Computed values

## monoclinic Ga2O3, Cr incorporated on the Ga sublattice, octahedral Ga site, charge state +1, 2 unpaired electrons
r²SCAN results
off-center displacement of Cr: 0.03 Å